Calculations on an In atom (bonded to 4 O; 3.35 Å from the defect) at an O vacancy holding one H (charge +1; as H on metal; the missing O was bonded to 2 In and 1 Zn; nearest metals Zn at 2.0 Å, In at 2.1 Å, In at 2.5 Å, Zn at 2.8 Å and Zn at 3.2 Å) in amorphous ternary oxide containing indium and zinc in a mole ratio of 1 to 5 with LAK on r2SCAN geometries (remark: such values missed their lab check, which had only other elements; a learned potential made the glass) yield a nuclear quadrupole interaction constant C_Q(¹¹⁵In) of 197 MHz.
Calculations on the reaction 13 Al(C2H5)3(g) + 5 Ni(CH2CHCH2)2(g) → Ni5Al3(s) + 10 Al(CH2CHCH2)(C2H5)2(g) + 19/2 C2H4(g) + 19/2 C2H6(g) with RPBE//rev-vdW-DF2 (remark: this method missed its lab check, putting depositions too far uphill) yield an E_elec(products) − E_elec(reactants) of -7.30 eV, a reaction free energy at 200 °C with each gas at 1 bar of -13.61 eV, a reaction free energy at 300 °C with each gas at 1 bar of -14.89 eV and a reaction free energy at 400 °C with each gas at 1 bar of -16.11 eV.
With ωB97M-V with measured sublimation enthalpies, we obtain for the reaction NiCp2(g) + 10 H2O2(g) → Ni(s) + 10 CO2(g) + 15 H2(g) (remark: this method missed its lab check) an enthalpy of reaction at 298 K of -29.41 eV.
Calculations on a Si atom (bonded to H and 3 N) of intact adsorbed SiH(NMe2)3 on bare (110)-oriented tungsten surface (adsorbate coverage of 0.88 per nm²) with RPBE ΔSCF on r2SCAN+rVV10 geometries (remark: its lab check passed, but had no case like this; at best metastable, as a reacted form is lower) yield an E_B(Si 2p3/2) (E_F = 0, calibrated to one experimental line) of 101.52 eV.
Calculations on [Zn(C3H4N2)2(H2O)4]^2+ + C3H4N2 <=> [Zn(C3H4N2)3(H2O)3]^2+ + H2O (aqueous) (ligand, in any protonation state: imidazole) with r2SCAN-D4/SMD//B3LYP-D4 with no outer waters (remark: the same calculation in ωB97M-V/SMD missed its lab check; the method's mean absolute error on like measurements is 10.1 log units) yield a log10 of the association constant at 25 °C of 2.5.
Calculations on Ga on In's site next to N on O's site in bixbyite In2O3 (space group Ia-3) (charge +2, spin 1/2, on the In site with 6 O at a mean 2.19 Å, about C1 symmetry, nucleus: In with 6 O at 2.10 to 2.26 Å, 3.15 Å from the atom with the most spin) with PBEsol on HSE06 geometries (remark: the isotropic part lacks core polarization) yield a Fermi contact hyperfine parameter a of ¹¹⁵In of 62.7 MHz and a b(¹¹⁵In) (A∥ = a + 2b) of 5.74 MHz.
With B2GP-PLYP-D3(BJ)//ωB97X-D3(BJ), we obtain for the gas-phase ion-pair formation e⁻ + PMe2(NiPr2) → PMe(NiPr2)⁺ + CH3⁻ + e⁻ (remark: not checked against measurements) a 0 K thermochemical limit for the reaction of 8.79 eV.
With harmonic transition-state theory on RPBE//rev-vdW-DF2, we obtain for the reaction RuCl2(CO)3* → RuCl2(CO)2* + CO* on Ru/Si-terminated CsCl-type RuSi(110) precovered with 5.1 Cl per nm² (simulation cell of 0.97 nm² in the surface plane) (remark: the surface itself rearranges; an adsorbed state may be short-lived; the saddle has no imaginary mode on a rigid slab; the layer rearranges into a higher form than its reference, and a lower one may exist; may be too fast, as any rise to the separated fragments isn't counted; the reactant is unbound in this method, so this means little) a log10 of the rate constant of the forward reaction in s⁻¹ at 200 °C of 5.9, a log10 of the rate constant of the forward reaction in s⁻¹ at 300 °C of 7.0 and a log10 of the rate constant of the forward reaction in s⁻¹ at 400 °C of 7.8.
With HSE06, we obtain for the B-Ge pair (BSi–GeSi) in alpha-quartz SiO2 (total magnetic moment 2 μB for q = +1 and 1 μB for q = 0, metastable configuration at q = 0) (remark: the carrier changes its orbital on the way; such barriers missed their lab check, and real ones can be far lower) a height of the crossing point above the initial-state minimum in the configuration coordinate diagram, hole capture at q = 0 of 0.13 eV.
With r2SCAN ΔSCF on HSE06+D3(BJ) geometries, we obtain for an O atom (bonded to 1 H at 0.96 Å and 1 Al at 1.76 Å with an angle of 111°; 2.9 Å from the defect's centre; 0.9 Å into the amorphous Al2O3 from the interface) at an O dangling bond (backed by one Al) (charge -1; 1.7 Å into the amorphous Al2O3 from the interface) in a stack of amorphous Al2O3 film on a monolayer of WSe2 (remark: atoms' shifts narrowly missed their lab check; one small model of the interface; includes a wider rearrangement of the stack; a bond of the stack has broken; the defect has rebonded away from its first site) a defect-induced shift in the O 1s binding energy of the same atom of -3.59 eV.
With r2SCAN molecular dynamics, we obtain for a PKA on the Al sublattice of cubic AlSb (space group F-43m, No. 216) (individual trajectory, 144-atom cell, T = 0 K, struck atom bound to 4 Sb atoms and given 24.8 eV of kinetic energy, directed about 3° from [-1-1-1] and 68° from the direction of a bonding partner, Sb atom 4.6 Å forward along the recoil axis at a lateral offset of 2.3 Å) a time at which the potential energy reaches its maximum of 57.7 fs, a PKA displacement at the potential energy maximum of 6.51 Å, a d_min(Al–Al) reached in the cell of 2.23 Å, an Al–Sb distance of closest approach in the simulation cell of 1.60 Å and a d_min(Sb–Sb) reached in the cell of 2.80 Å.
Calculations on the gas-phase abstraction MoHCp(CO)3 + O → MoCp(CO)3 + OH with PBE0-D3(BJ)//ωB97X-D3(BJ) (remark: the same calculation in ωB97M-V missed its lab check on transition metals' reaction enthalpies) yield a ΔH_r(T = 298 K) of -144.6 kJ mol⁻¹.
With PBEsol on r2SCAN+rVV10 geometries, we obtain for a metal-ferroelectric-metal stack of (111)-oriented Pca2_1 Hf0.5Zr0.5O2 and Rh(111) electrodes at zero bias (6 cation planes thick, ordered alloy, fcc Rh strained to fit the film, abrupt single-domain model, polarization counted from cubic fluorite, with 1/2 O removed for each outermost cation at its top interface, polarized toward the top interface) (remark: the same calculation in HSE06 missed its lab check) an electron injection barrier at the electrode from which the polarization points away of 1.73 eV, an electron barrier Φ_e at the interface with positive bound polarization charge of 1.62 eV, a p-type SBH (polarization away from the interface) of 2.29 eV and a hole barrier height for polarization directed toward the interface of 2.40 eV.
With r2SCAN, we obtain for Ga-site Co (CoGa) in wurtzite GaN (charge state +2) an on-site force constant of Co along the softest direction of 23.9 eV/Å², an intermediate principal on-site spring constant k_mid of cobalt of 24.4 eV/Å² and an on-site force constant of Co along the stiffest direction of 24.4 eV/Å².
Calculations on the band of the skeletal bend at N bonded to two C and two Rh (mixed with the skeletal bend at Rh bonded to N and 9 Rh; the lower in wavenumber of 2 such; one mode per cell) at the reacting site before the step NMe2* + H* → HNMe2 (earlier: HNMe2 dissociates at a bond to H) on Rh(111) with no preadsorbed species (lateral cell size 1.0 nm²) with rev-vdW-DF2 (remark: not checked against measurements) yield an IR intensity per cell with the field normal to the surface of 0.0 km/mol.
With r2SCAN+rVV10, we obtain for a wurtzite Al0.86B0.14N(0001) capacitor with short-circuited Al(111) electrodes (8-cation-plane alloy film, zigzag-chain minority-cation order, Al (fcc) strained to match, abrupt contacts, single-domain state, planes indexed from the contact P points away from) (remark: not checked against measurements; the electrode is strained by up to 5.2%; an electrode reconstructed) a DOS at the Fermi level in cation layer 1 of 0.0039 per eV per cation, a DOS at the Fermi level in cation layer 2 of 0.00054 per eV per cation, a DOS at the Fermi level in cation layer 3 of 5.7e-05 per eV per cation, a DOS at the Fermi level in cation layer 4 of 1.3e-05 per eV per cation, a DOS at the Fermi level in cation layer 5 of 6.5e-05 per eV per cation and a DOS at the Fermi level in cation layer 6 of 0.00045 per eV per cation.